- a-HfO2 (6.7 OH/nm²), reaction O-H* + Ti(NMe2)4 → O-Ti(NMe2)3* + HNMe2 (Ti(NMe2)4 = tetrakis(dimethylamido)titanium), 1.19 nm² supercell, gas pressure 10 Pa: transition-state theory on rev-vdW-DF2//r2SCAN+rVV10 (remark: this method missed its lab check on sticking probabilities; includes a rearrangement of the surface; one patch of a glass that a learned potential made; other bonds change too) log10(net TOF / s⁻¹) at 150 °C, without competing reactions 4.2, log10(net TOF / s⁻¹) at 250 °C, without competing reactions 4.2, log10(net TOF / s⁻¹) at 350 °C, without competing reactions 3.9, log10(net TOF / s⁻¹) at 450 °C, without competing reactions 2.9
- bis(N,N'-diisopropylacetamidinato)nickel adsorbed on α-cristobalite SiO2(101) with 4.9 single silanols per nm², adsorbed without dissociation, 0.61/nm²: r2SCAN+rVV10 deformation energy of the surface 0.37 eV, energy cost of distorting the adsorbate from its free geometry to its adsorbed geometry 0.36 eV, interaction term of the adsorption energy, with adsorbate and surface in their deformed geometries -2.14 eV, nonlocal dispersion contribution to the adsorption energy -0.86 eV